Computed values

Calculations on rhombohedral NaZn2ScO4 (R-3m) with r2SCAN yield a magnetic moment of 0.00 μB/atom.
With r2SCANh, we obtain for cubic LiZrIrSn (F-43m) a magnetic moment of 0.00 μB/atom.
Calculations on MoAlP (P4/nmm) with r2SCAN yield a magnetic moment of 0.00 μB/atom.
Calculations on LaPdSi3 (I4mm) with r2SCAN yield a magnetic moment of 0.00 μB/atom.
Calculations on orthorhombic In3AsTe3 (Pmm2) with r2SCAN yield a magnetic moment of 0.00 μB/atom.
Calculations on hexagonal Nb2W2AlC3 (P63/mmc) with r2SCAN yield a magnetic moment of 0.00 μB/atom.
With r2SCAN, we obtain for LaFe6Pt2InSb24 (R-3) a magnetic moment of 0.00 μB/atom.
With r2SCAN, we obtain for ZnBe2S3 (Imm2) a magnetic moment of 0.00 μB/atom.
With r2SCAN, we obtain for monoclinic La2Ni2I (C2/m) a magnetic moment of 0.00 μB/atom.
Calculations on MgAl3 (R-3m) with r2SCAN yield a magnetic moment of 0.00 μB/atom.
Calculations on triclinic Sn(NH3)ICl (P1) with rev-vdW-DF2 yield a magnetic moment of 0.00 μB/atom.
With r2SCAN, we obtain for cubic perovskite CaCoH3 a magnetic moment of 0.00 μB/atom.
With r2SCAN, we obtain for tetragonal Cu2HgTiSe4 (I-42m) a magnetic moment of 0.00 μB/atom.
Calculations on tetragonal HfGeTe (P4/nmm) with r2SCAN+D4 yield a magnetic moment of 0.00 μB/atom.
Calculations on tetragonal CaLaRu (P4/mmm) with r2SCAN (remark: the magnetic order is undecided) yield a magnetic moment of 0.06 μB/atom.
With r2SCAN+rVV10, we obtain for orthorhombic Zn3In (Cmcm) a magnetic moment of 0.00 μB/atom.